{"formula": "atomistic model 4 of SiO2 on the (001) surface of silicon", "case": "O atom (bonded to 2 Si at 1.61 to 1.63 Å with an angle of 139°; 6.5 Å into the amorphous SiO2 from the interface) in a stack", "xc": "PBEsol ΔSCF on HSE06 geometries", "remark": "atoms' shifts narrowly missed their lab check; one small model of the interface", "ΔBE(O 1s) vs. the amorphous SiO2 interior mean [eV]": 0.02, "O 1s binding energy shift without final-state screening, measured from the average line inside the amorphous SiO2 [eV]": 0.09, "final-state part of the O 1s CLS (vs. a-SiO2 interior mean) [eV]": -0.07}
{"formula": "InGaZnO4 with an amorphous structure", "case": "O atom (of a hydroxyl; neighbours In at 2.05 Å (which has 5 O), In at 2.15 Å (6 O); H at 0.999 Å; 1.0 Å from the defect) at an O vacancy holding two H (charge +2; as one H on metal and a hydroxyl; the missing O was bonded to 3 In and 1 Zn; nearest metals Zn at 1.7 Å, In at 2.2 Å, In at 2.3 Å, In at 2.5 Å and Zn at 3.0 Å)", "xc": "HSE06 ΔSCF on r²SCAN geometries", "remark": "a learned potential made the glass; without the cell's charged background, about 0.2 eV higher per unit of positive charge", "O 1s chemical shift in binding energy, referenced to the average of all O sites in the defect-free film [eV]": 0.46}
{"formula": "monoclinic O2Zr", "case": "complex formed by hydrogen in an interstitial position and an oxygen self-interstitial, charge +1, on the O site with 3 Zr at 2.05 to 2.16 Å, atom: O with 1 H at 0.98 Å, 3 Zr at 2.20 to 2.31 Å and 2 O at 2.54 to 2.57 Å, 1.0 Å from the defect", "xc": "r²SCAN ΔSCF", "remark": "such values missed their lab check", "oxygen 1s core-electron binding energy minus its value at the same site in the defect-free lattice [eV]": 2.25, "O 1s core-level shift with respect to the site-averaged pristine bulk value [eV]": 2.03, "initial-state component of the oxygen 1s XPS chemical shift, referenced to the same crystallographic site in the defect-free host [eV]": 1.51, "screening contribution to the O 1s binding-energy shift with respect to the corresponding site in the pristine crystal [eV]": 0.74}
{"formula": "Al2O3 on As-terminated GaAs(001)", "case": "O atom (bonded to 2 Al at 1.66 to 1.67 Å with an angle of 167°; 4.7 Å into the amorphous Al2O3 from the interface) in a stack", "xc": "r²SCAN ΔSCF on HSE06 geometries", "remark": "atoms' shifts narrowly missed their lab check; one small model of the interface", "ΔBE(O 1s) vs. the amorphous Al2O3 interior mean [eV]": -1.05}
{"formula": "amorphous oxide of In and Ga in the atomic ratio 1:2", "case": "O atom (neighbours Ga at 1.81 Å (which has 5 O), Ga at 1.87 Å (5 O), In at 2.05 Å (7 O)), defect-free quenched configuration #1", "xc": "r²SCAN ΔSCF", "remark": "not checked against measurements; a learned potential made the glass", "O 1s chemical shift in binding energy, referenced to the average of all O sites in the defect-free film [eV]": -0.22}
{"formula": "adsorbate-free Ge(100) with buckled Ge-Ge dimers in a p(2×2) arrangement", "case": "O atom (bonded to H and C; donating an H bond to O) of intact adsorbed acetylacetone (enol), areal coverage of 0.78 per square nanometer", "xc": "r²SCAN ΔSCF on r²SCAN+rVV10 geometries", "remark": "not checked against measurements", "core-level O 1s binding-energy shift (relative to O bonded to H and C in gaseous Hacac) [eV]": -1.94, "initial-state part of the O 1s shift (relative to O bonded to H and C in gaseous Hacac) [eV]": -0.05, "final-state (screening) part of the O 1s shift (relative to O bonded to H and C in gaseous Hacac) [eV]": -1.89}
{"formula": "wurtzite BeO", "sg": "P6_3mc", "case": "hydrogen in an interstitial position, charge +1, atom: O with 1 H at 0.96 Å and 3 Be at 1.68 Å, 1.0 Å from the defect", "xc": "HSE06 ΔSCF on r²SCAN geometries", "remark": "such values missed their lab check", "ΔBE(O 1s) vs. defect-free bulk [eV]": 2.51}
{"formula": "bare, unpassivated (0001) surface of the α polymorph of Al2O3", "case": "O atom (bonded to C, and to Al of the surface) of intact adsorbed EtCOOH, areal coverage of 0.73 per square nanometer", "xc": "r²SCAN ΔSCF on r²SCAN+rVV10 geometries", "remark": "not checked against measurements; at best metastable, as a reacted form is lower; less sure, as electrons probably drifted into a level that the hole pulls down", "core-level O 1s binding-energy shift (relative to O bonded to C in gaseous EtCOOH) [eV]": 1.35, "final-state (screening) part of the O 1s shift (relative to O bonded to C in gaseous EtCOOH) [eV]": -1.05}
{"formula": "Al2O3 on In3GaZn2O8 (both amorphous)", "case": "O atom (bonded to 1 Ga at 1.88 Å, 2 Zn at 1.95 to 2.05 Å and 1 In at 2.31 Å; 5.3 Å from the defect's centre; 6.9 Å into the amorphous In3GaZn2O8 from the interface) at an O vacancy with added 2 F (charge 0; 6.6 Å into the amorphous In3GaZn2O8 from the interface) in a stack", "xc": "HSE06 ΔSCF", "remark": "atoms' shifts narrowly missed their lab check; one small model of the interface; includes a wider rearrangement of the stack", "O 1s core-level shift with respect to the mean binding energy in the interior of a-In3GaZn2O8 without the defect [eV]": 1.18}
{"formula": "amorphous oxide of In and Ga in the atomic ratio 1:5", "case": "O atom (neighbours Ga at 1.89 Å (which has 4 O), Ga at 1.92 Å (4 O), In at 2.25 Å (5 O), In at 2.53 Å (5 O); 2.51 Å from the defect) at an O vacancy (charge +2; the missing O was bonded to 1 In and 3 Ga; nearest metals In at 2.0 Å, Ga at 2.2 Å, Ga at 2.4 Å, Ga at 2.8 Å and Ga at 3.3 Å)", "xc": "r²SCAN ΔSCF", "remark": "not checked against measurements; a learned potential made the glass; includes a lasting rearrangement of the glass; without the cell's charged background, about 0.2 eV higher per unit of positive charge", "O 1s chemical shift in binding energy, referenced to the average of all O sites in the defect-free film [eV]": 0.69}
{"formula": "HfO2 on InGaZnO4 (both amorphous)", "case": "O atom (bonded to 1 H at 0.97 Å and 2 In at 2.11 to 2.14 Å; bonded to the added H; 5.0 Å into the amorphous InGaZnO4 from the interface) at interstitial H (charge +1; 5.8 Å into the amorphous InGaZnO4 from the interface) in a stack", "xc": "r²SCAN ΔSCF on HSE06 geometries", "remark": "atoms' shifts narrowly missed their lab check; one small model of the interface; includes a wider rearrangement of the stack", "EB(O 1s, with defect) − EB(O 1s, same atom without defect) [eV]": 1.89}
{"formula": "HfO4Zr", "sg": "Pc", "case": "oxygen divacancy, polar orthorhombic phase, Hf and Zr in alternate (001) planes, charge -2, on the O site with 2 Hf at 2.04 to 2.13 Å and 1 Zr at 2.17 Å and the O site with 2 Hf at 2.13 to 2.25 Å and 2 Zr at 2.13 to 2.26 Å, atom: O with 2 Hf at 2.06 to 2.15 Å and 2 Zr at 2.06 to 2.82 Å, 4.4 Å from the defect", "xc": "r²SCAN ΔSCF", "remark": "such values missed their lab check", "oxygen 1s core-electron binding energy minus its value at the same site in the defect-free lattice [eV]": -0.64, "O 1s core-level shift with respect to the site-averaged pristine bulk value [eV]": -0.43, "initial-state component of the oxygen 1s XPS chemical shift, referenced to the same crystallographic site in the defect-free host [eV]": -0.62, "screening contribution to the O 1s binding-energy shift with respect to the corresponding site in the pristine crystal [eV]": -0.02}
{"formula": "amorphous In-Zn oxide (In:Zn = 1:3)", "case": "O atom (of a hydroxyl; neighbours Zn at 2.01 Å (which has 4 O), Zn at 2.23 Å (4 O), Zn at 2.32 Å (4 O), In at 2.47 Å (6 O); H at 0.989 Å; 0.99 Å from the defect) at an O vacancy holding two H (charge +2; as one H on metal and a hydroxyl; the missing O was bonded to 2 In and 2 Zn; nearest metals Zn at 1.8 Å, Zn at 2.3 Å, In at 2.5 Å, In at 2.6 Å and Zn at 2.8 Å)", "xc": "r²SCAN ΔSCF", "remark": "a learned potential made the glass; without the cell's charged background, about 0.2 eV higher per unit of positive charge", "O 1s chemical shift in binding energy, referenced to the average of all O sites in the defect-free film [eV]": 1.46}
{"formula": "clean Ir(111)", "case": "O atom (bonded to C, and to Ir of the surface) of intact adsorbed CoCp(CO)2, areal coverage of 0.98 per square nanometer", "xc": "RPBE ΔSCF on r²SCAN+rVV10 geometries", "remark": "not checked against measurements; partly dissociated, with a bond stretched by over 18%; at best metastable, as a reacted form is lower", "core-level O 1s binding-energy shift (relative to O bonded to C in gaseous CoCp(CO)2, after adding the adsorbate-free surface's work function) [eV]": -3.07}
{"formula": "amorphous oxide of Ga and Zn in the atomic ratio 1:5", "case": "O atom (of a hydroxyl; neighbours Zn at 1.98 Å (which has 4 O), Zn at 2.02 Å (4 O), Zn at 2.06 Å (4 O); H at 0.970 Å; 0.97 Å from the defect) at interstitial H (charge -1; as a hydroxyl; nearest metals Zn at 2.5 Å, Zn at 2.5 Å, Zn at 2.6 Å, Zn at 2.6 Å and Zn at 3.1 Å)", "xc": "LAK ΔSCF on r²SCAN geometries", "remark": "a learned potential made the glass; metals trap two of the electrons, and in HSE06 such forms are almost never as stable as charge +1; includes a lasting rearrangement of the glass; without the cell's charged background, about 0.2 eV higher per unit of positive charge", "O 1s chemical shift in binding energy, referenced to the average of all O sites in the defect-free film [eV]": 2.05}
{"formula": "HfO2/GaN(0001) interface", "case": "O atom (bonded to 2 Hf at 1.95 to 2.05 Å with an angle of 103°; 1.8 Å into the amorphous HfO2 from the interface at the N face (000-1) of GaN) in a stack", "xc": "PBEsol ΔSCF on HSE06 geometries", "remark": "atoms' shifts narrowly missed their lab check; one small model of the interface", "ΔBE(O 1s) vs. the amorphous HfO2 interior mean [eV]": -0.71, "O 1s binding energy shift without final-state screening, measured from the average line inside the amorphous HfO2 [eV]": -0.46, "final-state part of the O 1s CLS (vs. a-HfO2 interior mean) [eV]": -0.25}